DFT results

CdIn2O4 (space group I41/amd), Pt_Cd, 1 in 4 / BEEF-vdW (remark: doubtful: it includes the strain energy of another functional's geometry) / substitution energy 4.36 eV
4H-SiC (space group P63mc), Pb substituting for Si (site 1 of 2), 1 in 36 / DFT-PBEsol / substitution energy 4.88 eV
MnAl6 (space group Cmcm), In_Al (site 1 of 3), 1 in 24 / TM (remark: doubtful: it includes the strain energy of another functional's geometry) / substitution energy 0.86 eV
YInSe2 (space group R-3m), Sn_Y, 1 in 7 / DFT (LDA) (remark: doubtful: it includes the strain energy of another functional's geometry) / substitution energy 3.79 eV
BeLa3AlS7 (space group P63), Ge substituting for Al, 1 in 4 / DFT-HSE06 / substitution energy 3.12 eV
In2GaAl3P6 (space group Pm), Ge_In (site 2 of 2), 1 in 4 / rev-vdW-DF2 (remark: doubtful: it includes the strain energy of another functional's geometry) / substitution energy 0.96 eV
PtS (space group P42/m), Cu_Pt (site 2 of 3), 1 in 16 / PET-OMAD-S (machine-learned potential) / substitution energy 0.57 eV
BiNbO4 (space group P-1), Ta_Nb (site 2 of 2), 1 in 4 / DFT-PBEsol / substitution energy -0.63 eV
D022 TiAl3, Co_Al (site 1 of 2), 1 in 27 / DFT-r2SCAN / substitution energy 1.19 eV
CsLaSTe (space group R3m), Y_La, 1 in 13 / PET-MAD-S 1.6 (machine-learned potential) / substitution energy 0.48 eV
ordered Cu2Te0.5Se2.5 (space group Pmmn), I_Se (next to 4 Cu), 1 in 20 / PET-OMat-S (machine-learned potential) / substitution energy 0.18 eV
ordered Cd0.25Hg0.5Zn0.25Te (space group P-42m), In_Zn, 1 in 4 / r2SCAN+D4 (remark: doubtful) / substitution energy 0.53 eV